Computed values

| Crystal | Case | Functional | Remark | Result |
|---|---|---|---|---|
| amorphous phase of Si$_{3}$N$_{4}$ | reaction Si-N + H2 → Si-H + H-N of one molecule with one Si-N bond, scission of a representative 1.74 Å bond, with 4 N around the attacked silicon and 3 Si around the leaving nitrogen, whose other bonds lie 109° and 130° from it | transition-state theory on r²SCAN+rVV10 | not checked against measurements; a learned potential made the glass; the attacked bond doesn't fully break; no tunnelling or back reaction | log10 of the prefactor in s⁻¹ (including the zero-point term, 900 °C) 12.6 |
| organosilicate glass (SiCOH) with two methyl groups to three Si (modelled as Si27C18O45H54) | reaction Si-O + NH3 → Si-NH2 + H-O of one molecule with one Si-O bond, at one 1.64 Å bond picked for a low transition state, with the attacked Si bonded to 3 O and 1 C, and the leaving O to 2 Si at an angle of 130° to the bond | transition-state theory on r²SCAN+rVV10 | not checked against measurements; the glass is a bond-switching model; no tunnelling or back reaction | log10 of the prefactor in s⁻¹ (including the zero-point term, 25 °C) 11.8; log10 of the rate constant in s⁻¹ (once the molecule is beside the bond, 400 °C) 2.4; log10 of the rate per bond in s⁻¹ (in equilibrium with the gas at 1 bar, 400 °C) -2.9; log10 of the prefactor in s⁻¹ (including the zero-point term, 400 °C) 11.6; log10 of the rate constant in s⁻¹ (once the molecule is beside the bond, 900 °C) 6.3; log10 of the rate per bond in s⁻¹ (in equilibrium with the gas at 1 bar, 900 °C) 0.6 |